According to r²SCAN, interstitial O near the a-HfO2/a-InGa3Zn2O8 interface (distance to interface 1 = 3.1 Å, in a-HfO2, local coordination 1 Hf + 2 O at q = +2, 4 Hf at q = -2) (remark: one site in one model; the glass itself may hold the carrier; the defect moves or rebonds away from this site; its depth differs with its charge; the same calculation in HSE06 missed its lab check) has a transition level above valence band of amorphous InGa3Zn2O8 (+2/+1) of 0.54 eV.
At the r²SCAN level, V_O–N complex near the a-Al2O3/a-InGa3Zn2O8 interface (a-Al2O3 side of interface 1, d = 5.2 Å) (remark: one site in one model; includes a wider rearrangement of the stack; the same calculation in HSE06 missed its lab check) shows a transition level above valence band of amorphous InGa3Zn2O8 (+3/+1) of 0.71 eV and a transition level above valence band of amorphous InGa3Zn2O8 (+2/0) of 0.74 eV.